We ran DFT-r2SCAN on LaMg8Ni4 (space group I4/mmm) and found that its D(EF) is 0.63 per eV per atom.

When barium hexafluorozirconate (space group No. 67) is calculated with DFT-r2SCAN, the bulk modulus is 60.0 GPa.